DFT results

With r²SCAN+rVV10, we obtain for a Mo atom (bonded to 4 N, and to 3 Ru of the surface) of intact adsorbed Mo(NMe2)4 on bare Ru(0001) (coverage 0.99 per nm²) a minimum Mo–N bond length of 2.06 angstrom, a maximum Mo–N bond length of 2.13 angstrom, a shortest Mo–Ru_surf bond distance of 2.57 angstrom, a longest Mo–Ru bond length to the surface of 2.63 angstrom and a z coordinate relative to the highest non-hydrogen atom of the slab without adsorbate of 2.2 angstrom.